First-principles data

- (100) monoclinic Pd$_{5}$Ag$_{7}$ surface (space group C2/m), 19.3-Å-thick slab: r²SCAN average nearest-neighbor distance ⟨d$_{NN}$⟩ 2.799 Å, distance between the top and bottom atomic planes of the slab 17.85 Å, shortest interatomic distance 2.748 Å
- (110) half-Heusler ScNiBi surface, 4.4-Å-thick slab: r²SCAN average nearest-neighbor distance ⟨d$_{NN}$⟩ 2.448 Å, distance between the top and bottom atomic planes of the slab 2.711 Å, shortest interatomic distance 2.313 Å
- (11-20) hexagonal IrCo$_{2}$ surface (space group P-6m2), 3.9-Å-thick slab: GGA-PBEsol (remark: not the ground state) average nearest-neighbor distance ⟨d$_{NN}$⟩ 2.360 Å, distance between the top and bottom atomic planes of the slab 2.513 Å, shortest interatomic distance 2.280 Å
- (110) cubic TiPdZn$_{2}$ surface (space group F-43m), 6.5-Å-thick slab: r²SCAN average nearest-neighbor distance ⟨d$_{NN}$⟩ 2.581 Å, distance between the top and bottom atomic planes of the slab 4.856 Å, shortest interatomic distance 2.543 Å